Simulation summary

Crystal  Symmetry  Case  Method  Remark  Result
atomic F adsorbed on Ru/Si-terminated CsCl-type RuSi(110) precovered with 14.4 F per nm²  -  cell cross-section 0.97 nm^2  optB88-vdW//rev-vdW-DF2  the same calculation in rev-vdW-DF2 missed its lab check on clean surfaces; the surface itself rearranges; the layer rearranges into a lower form than its reference; an adsorbed state may be short-lived; the layer has a lower arrangement that the search missed; the search may have missed a lower arrangement of the layer; may include a further rebuilding of the surface; the layer is metastable  E_ad (negative = bound) -4.23 eV
4H-silicon carbide  -  F interstitial defect next to Si-site Mg, 4H polytype, charge +1, spin 1, on the quasi-cubic site of Si, about Cs symmetry, nucleus: Si with 4 C at 1.85 to 1.89 Å, 1.85 Å from the atom with the most spin, mean of 2 alike, the lower in isotropic coupling's size of 2 such  PBEsol on HSE06 geometries  the isotropic part lacks core polarization  Fermi-contact hyperfine coupling a for silicon-29 9.03 MHz; silicon-29 dipolar hyperfine coupling constant (A∥ − A_iso)/2 0.10 MHz
bare NiSi(010), in the setting Pnma, whose b is the shortest axis  -  surface Ni atom (bonded to 4 Si, and to Ti of the adsorbate; 0.1 Å below the adsorbate-free surface's top heavy atom) beside intact adsorbed Ti(OMe)4, coverage 0.89 per nm²  r²SCAN on r²SCAN+rVV10 geometries  the thin slab distorts; the surface is metastable, as it has a lower form; partly dissociated, with a bond stretched by over 18%  Q_Bader of Ni (ground state) -0.80 e; final-state partial charge on Ni from Bader analysis, including the charge of the core hole -0.40 e
hexagonal lanthanum oxide  P-3m1, No. 164  La-site Cu, total spin moment of 1 μB in the +1 charge state and 0 μB in the 0 charge state  DD-r²SCAN  it has rearranged away from the named sites; the same atoms are lower as another defect; the host also self-traps holes; such barriers missed their lab check, and real ones can be far lower  hole capture barrier from Marcus theory (initial charge state 0) 0.00 eV
hydroxylated monoclinic HfO2(-111), with 2.3 terminal OH and 2.3 bridging OH per nm²  -  band of the O-H stretch of hydrogen-bonded OH bonded to two Hf (one mode per cell) at the reacting site after the step O-H* + RuCp2 → O-Ru(C5H5)* + CpH, 1.3 nm² cell  rev-vdW-DF2  such values missed their lab check in r2SCAN+rVV10; the product may have lower forms  ω_harm 3073 cm^-1
gaseous SnMe3  -  name: trimethyltin  binary-encounter-Bethe (BEB) theory on G0W0 levels//ωB97X-D3(BJ)  not checked against measurements  electron collisional ionisation rate coefficient in a Maxwellian plasma with kT_e = 2 eV 7.7e-16 m³/s; electron collisional ionisation rate coefficient in a Maxwellian plasma with kT_e = 3 eV 4.7e-15 m³/s; electron collisional ionisation rate coefficient in a Maxwellian plasma with kT_e = 5 eV 2.6e-14 m³/s; electron collisional ionisation rate coefficient in a Maxwellian plasma with kT_e = 10 eV 1.2e-13 m³/s
β-silicon nitride  P63/m, No. 176  Si-site As, q = -3, As relaxed into a vacancy–As_i-like complex, phonon–electron scattering omitted, n_def = 1 × 10^20 cm^-3, directional avg.  HSE06 (partly with r²SCAN force constants) + T-matrix and Boltzmann transport  the same calculation in r2SCAN missed its lab check on dopants that give free carriers; the defect's scattering is probably a little low; this method makes the pure crystal's conductivity far too high  200 K lattice thermal conductivity 85.3 W/(m·K); 400 K lattice thermal conductivity 49.8 W/(m·K); 600 K lattice thermal conductivity 38.0 W/(m·K)
OH-terminated amorphous SiO2 (4.1 OH nm⁻²)  -  band of the antisymmetric Si-C stretch of CH3 bonded to Si (mixed with the rock of CH3 bonded to Si; skeletal bend at Si bonded to two C, N and O; one mode per cell) at the reacting site after the step O-H* + SiMe3(NEt2) → O-SiMe2(NEt2)* + CH4, supercell cross-section 1.5 nm²  rev-vdW-DF2  such values missed their lab check in r2SCAN+rVV10; one small patch, and a learned potential made the glass; the product may have lower forms  ω_harm 784 cm^-1
Si(111), with one H on each top Si atom  -  etch step Cl2(g) → Cl (on a further Si) + Cl (on a further Si), with the surface's Si-Si and Si-Si parted, and Si-H formed (the first reaction of Cl2 near the Si-Si back bond of (*Si)2SiCl2; once the site has reacted with 1 HCl), 1.15 nm² cell  transition-state theory on r²SCAN+rVV10  this method missed its lab check on barriers; another bond may react more easily  common logarithm of the reaction frequency per free site in s⁻¹ at 25 °C, gas supplied at 1 Torr -3.7; common logarithm of the reaction frequency per free site in s⁻¹ at 250 °C, gas supplied at 1 Torr -0.7; common logarithm of the reaction frequency per free site in s⁻¹ at 600 °C, gas supplied at 1 Torr 1.1; log10 k (k in s⁻¹) at 25 °C, starting from the adsorbed state 2.3; log10 k (k in s⁻¹) at 250 °C, starting from the adsorbed state 6.8; log10 k (k in s⁻¹) at 600 °C, starting from the adsorbed state 9.3
one hydrogen atom introduced into the amorphous Ru37Ta37N26 structure  -  single cell, highest saddle of the easiest percolating path, neighbours Ru 1.68, Ru 1.71, Ta 1.92 Å, no ZPE  DFT (r2SCAN)  not checked against measurements; for H in metallic glasses such barriers are mostly above the measured ones; a learned potential made the glass  E_a,perm (per atom, vs. H2 gas) 0.43 eV; activation barrier for diffusion 0.87 eV
α-alumina  -  Al-site Pb, charge 0, spin 1/2, about C3 symmetry, nucleus: O with 3 Al at 1.81 to 1.94 Å and 1 Pb at 2.10 Å, 2.1 Å from the atom with the most spin, mean of 3 alike  hybrid DFT (HSE06)  -  site-projected net spin of p character (PAW sphere) 0.134 electrons
SiH2CH3/PtSi(011) (b < a < c setting, Si-terminated) with 5.1 F/nm² preadsorbed  -  cell cross-section 1.58 nm^2  rev-vdW-DF2  -  shortest interfacial Si–Pt bond, adsorbate Si to surface Pt 2.50 angstrom; longest carbon-hydrogen bond length in the adsorbate 1.10 angstrom; C–Si bond length in the adsorbate 1.88 angstrom; Si–H bond length in the adsorbate 1.49 angstrom
Si3H8* → SiH3SiH2SiH2* + H* on Si-terminated HfSi(210) (b < c < a)  -  -  rev-vdW-DF2  -  d(Si–H) at the transition state for the bond being cleaved 2.60 angstrom; imaginary frequency of the transition state (magnitude, rigid slab) 395 cm^-1; net Bader charge of the adsorbate at the transition state -1.45 e; zero-point energy correction to the forward activation energy -0.06 eV
Pt(111), with a quarter layer of O in fcc hollows (2×2)  -  C atom (in C2H3O; bonded to O and C, and to O of the surface) of reacted acetic acid (split into C2H3O (on O and Pt) and OH (on Pt)), coverage 0.94 per nm²  r²SCAN ΔSCF on r²SCAN+rVV10 geometries  not checked against measurements; other products may be lower  C 1s binding energy shift with respect to C bound to 2 O and another C in gaseous AcOH (adsorbate-free surface's work function added) -2.39 eV; C 1s XPS shift, initial-state part (ref. C bonded to 2 O and 1 C in AcOH gas, Φ of adsorbate-free surface added) 1.03 eV; screening contribution to the C 1s binding energy shift with respect to C bound to 2 O and C in gaseous AcOH (adsorbate-free surface work function added) -3.42 eV
tetragonal MoSi2 (molybdenum disilicide)  I4/mmm, No. 139  Fe dissolved, rich limits from the elemental reference phases or the onset of spontaneous vacancy formation, neglecting secondary compound phases  optB86b-vdW on r²SCAN geometries  not checked against measurements; may not be converged with the cell's size; this route is in doubt  equilibrium interstitial diffusion activation energy Q in the Mo-rich limit, measured from its lowest-energy site 4.39 eV; equilibrium interstitial diffusion activation energy Q in the Si-rich limit, measured from its lowest-energy site 5.73 eV
the product complex of the gas-phase ligand exchange Rh(acac)(cod) + AlH(CH3)2 → RhH(cod) + Al(acac)(CH3)2  -  singlet; acac: acetylacetonate, cod: 1,5-cyclooctadiene  PBE0-D3(BJ)//ωB97X-D3(BJ)  not checked against measurements  H − H(separated reactants) at 298 K -222.7 kJ mol⁻¹
third saddle point along the neutral hydrolysis path of the Si-N bond of SiF3-N(CH3)2 (cluster model for SiCN) in water  -  3 further explicit waters, in pure water, associative path; at this point: 2 H transfers  ωB97M-V/SMD//B3LYP-D4  -  WBI of the Si–N bond to the leaving group 0.65; partial charge on the central Si from IAO population analysis 1.96 e; IAO charge on the leaving N -0.68 e
amorphous mixed oxide of indium, gallium and zinc in the atomic proportions 1:4:1  -  Ga atom (bonded to 5 O at 1.85 to 1.97 Å), undefected host, quenched structure no. 4  LAK on r²SCAN geometries  such values missed their lab check; a learned potential made the glass  ⁷¹Ga quadrupolar coupling constant C_Q 13.3 MHz
HfF3-NH2 + H2O reaction (aq, Hf–N cleavage, cluster model of oxidized Hf nitride surface)  -  hydrolysis in pure water, 3 additional explicit water molecules  DLPNO-CCSD(T)/CBS//B3LYP-D4 plus ωB97M-V/SMD solvation  this method missed its lab check; the metal has fewer neighbors than in many solids, so may react far more easily than its film; the metal may hold too few waters; ωB97M-V's barriers on metals are below measured ones  Δ‡G at 25 °C (greatest increase from the reactants or any preceding local minimum) 45.9 kJ mol⁻¹; base-10 logarithm of the per-bond Eyring rate (s⁻¹) in neat water at 25 °C 4.8
monolayer of MoS2, then modified (S replaced by 2 O: 2.9 per nm²)  -  recoil ejection of SO from the surface, SO recoiling as a unit along the outward normal, bound to the surface by 2 S–O bonds, its S initially 0.87 Å below the uppermost atom, 1.40 nm² supercell at 0 K  r²SCAN molecular dynamics  not checked against measurements; may be off, as the trajectory didn't conserve energy well  residual outward E_trans of escaped SO2 (est., E_recoil = 2.449 eV) 0.06 eV
indium gallium oxide (amorphous, 1 In per 2 Ga)  -  O atom (bonded to 1 In and 2 Ga; 3.60 Å from the defect) at an O vacancy (charge +2; the missing O was bonded to 2 In and 1 Ga; nearest metals In at 1.6 Å, Ga at 2.6 Å, In at 2.6 Å, Ga at 3.1 Å and Ga at 3.6 Å)  LAK on r²SCAN geometries  such values missed their lab check; a learned potential made the glass; includes a lasting rearrangement of the glass  oxygen-17 quadrupolar coupling C_Q 5.16 MHz
O monovacancy near the interface of ZnO(11-20) capped with amorphous Al2O3  -  d = 3.9 Å from interface 2 into ZnO, NN: 4 Zn  hybrid DFT (HSE06)  one site in one model  total spin magnetisation in charge state +2 0.00 μB; shortest Zn-Zn distance across the vacancy in charge state +2 3.91 angstrom
gaseous Zn(iPr)  -  name: isopropylzinc  binary-encounter-Bethe (BEB) theory on G0W0 levels//ωB97X-D3(BJ)  not checked against measurements  electron collisional ionisation rate coefficient in a Maxwellian plasma with kT_e = 2 eV 8e-16 m³/s; electron collisional ionisation rate coefficient in a Maxwellian plasma with kT_e = 3 eV 4.3e-15 m³/s; electron collisional ionisation rate coefficient in a Maxwellian plasma with kT_e = 5 eV 2.2e-14 m³/s; electron collisional ionisation rate coefficient in a Maxwellian plasma with kT_e = 10 eV 9.6e-14 m³/s
Si0.5Ge0.5(100)-2×1 with one Cl saturating the dangling bond of each dimer atom  -  etch step (*Si)2GeCl2 + HCl(g) → (*Si)GeCl3 + *SiH (HCl breaking the Ge-Si back bond; once the site has reacted with 1 HCl), Ge site with initial bond lengths Ge-Cl 2.17, 2.19 Å and Ge-Si 2.41, 2.43 Å, breaking the 2.43 Å bond, 1.22 nm² cell  HSE06-D3(BJ)//r²SCAN+rVV10 with a ωB97M-V cluster correction  r2SCAN+rVV10 missed its lab check on barriers; includes the strain of a crowded layer; one random arrangement of the alloy  energy barrier from the adsorbed reactants to the transition state 2.23 eV; barrier height relative to the separated reactants 2.04 eV; reverse barrier height 2.42 eV; ΔE‡_overall (maximum of E_j − E_i with state j after state i) 2.23 eV